DFT results

r2SCAN+rVV10 gives one Ne atom in GeSe$_{2}$ with an amorphous structure (remark: not checked against measurements; a learned potential made the glass; in some cells the top is approximate, as no saddle converged) a median of E$_{TS}$ − E$_{gas}$ for permeation over 5 cells (TS: highest point of the easiest path through the glass, gas: free-gas reference state) of 0.31 eV, a ZPE-corrected E$_{a}$ for permeation (energy maximum on the lowest-barrier route through the amorphous solid, relative to the free gaseous permeant, median of 5 cells) of 0.34 eV, an activation energy for diffusion, from the most stable site to the top of the easiest path through the glass (median of 5 cells) of 0.44 eV and an E$_{diff}$ incl. ZPE (top of easiest path through the glass vs. lowest site, median of 5 cells) of 0.45 eV.
r2SCAN on r2SCAN+rVV10 geometries gives one N2 molecule in TiSi$_{2}$O$_{6}$ with an amorphous structure (at one cell's bottleneck, in a ring of 1 Ti, 7 Si and 8 O atoms, centred 1.7 Å from the nearest atom of the undisturbed glass, closest contact N to O 2.64 Å) (remark: not checked against measurements; a learned potential made the glass) a gas permeation barrier, taken as the maximum insertion energy along the easiest path through the glass with respect to the free gas of 1.26 eV and a migration barrier from the lowest-energy site to the highest saddle point on the most favorable path through the glass of 1.39 eV.